Calculated properties

crystal & space group & functional & remark & result \\
\hline
TlYbBr3 & Pm-3m, #221 & DD-PBE0 & 4f levels left out & calculated bandgap energy 5.21 eV \\
CdZn3S2Se2 & Cmm2, #35 & HSE06 & doubtful: it includes the strain energy of another functional's geometry & formation energy from the elements -0.84 eV atom⁻¹ \\